DFT results

formula, theory, Al-I bond length in the transition state (breaking bond) [Å], "ν‡ (magnitude of the imaginary frequency, fixed slab) [cm^-1]", net atomic Bader charges summed over the adsorbate in the transition state [e], ΔZPE‡ (forward) [eV]
elementary step Al(C2H5)I2* → Al(C2H5)I* + I* on the Al/Cu-terminated θ-CuAl2(101) surface, rev-vdW-DF2, 3.12, 19, -0.18, 0.00